DFT results

At the HISS level, neutral antisite Sc on the Ga sublattice ($\mathrm{Sc_{Ga}}$) (site 1 of 3) in orthorhombic Sc$_6$InGa$_5$ (No. 71) (supercell size: 24 atoms) shows a near-Fermi-level density of states (DOS, window half-width ≈ 0.4 eV) of 0.544 states/eV per atom.
According to optB88-vdW, monoclinic Y$_3$Pd$_8$Cu (No. 8) has a near-Fermi-level density of states (DOS, window half-width ≈ 0.4 eV) of 0.522 states/eV per atom.
At the hybrid DFT (HSE06) level, La2BiO2 (I4/mmm) shows a near-Fermi-level density of states (DOS, window half-width ≈ 0.4 eV) of 0.136 states/eV per atom.
According to MS-B86bl, Ni2Ge (P63/mmc) has a near-Fermi-level density of states (DOS, window half-width ≈ 0.4 eV) of 0.570 states/eV per atom.
According to DFT (PBEsol), Bi on the Sn site ($\mathrm{Bi_{Sn}}$) (next to 4 Ge) in monoclinic ordered Sn$_{0.4}$Ge$_{0.6}$ (No. 15) (1 out of 12) has a near-Fermi-level density of states (DOS, window half-width ≈ 0.4 eV) of 0.182 states/eV per atom.
At the mTASK level, Au2CuSn3 (C2/m) shows a near-Fermi-level density of states (DOS, window half-width ≈ 0.4 eV) of 0.321 states/eV per atom.
At the hybrid DFT (HSE06) level, a neutral missing Zn atom ($\mathrm{v_{Zn}}$) in tetragonal Ti$_2$Rh$_9$Zn (No. 123) (supercell size: 48 atoms) shows a near-Fermi-level density of states (DOS, window half-width ≈ 0.4 eV) of 0.603 states/eV per atom.
According to DFT (PBEsol), a neutral missing Au atom ($\mathrm{v_{Au}}$) in cubic Ca$_2$AuAg (No. 225) (supercell size: 32 atoms) has a near-Fermi-level density of states (DOS, window half-width ≈ 0.4 eV) of 0.638 states/eV per atom.
According to rev-vdW-DF2, Ir substituting for Hf in Co2HfSi2 (I4/mmm) (11.1% Ir) has a near-Fermi-level density of states (DOS, window half-width ≈ 0.4 eV) of 0.553 states/eV per atom.
At the TASK level, tetragonal TiPd$_2$ (No. 139) shows a near-Fermi-level density of states (DOS, window half-width ≈ 0.4 eV) of 0.544 states/eV per atom.
According to DFT (PBEsol), Pb on the Si site ($\mathrm{Pb_{Si}}$) in FeSi-type TcSi (1 out of 16) has a near-Fermi-level density of states (DOS, window half-width ≈ 0.4 eV) of 0.698 states/eV per atom.
According to hybrid DFT (HSE06), monoclinic Ni$_2$ZnPb$_4$ (No. 12) has a near-Fermi-level density of states (DOS, window half-width ≈ 0.4 eV) of 0.370 states/eV per atom.